LAK run on ScSn3C3N in Pm finished: hole eff. mass (directional harmonic avg.) = 0.372 m0
MGGAC run on CsLiSe in #187 (remark: doubtful) finished: hole eff. mass (directional harmonic avg.) = 1.290 m0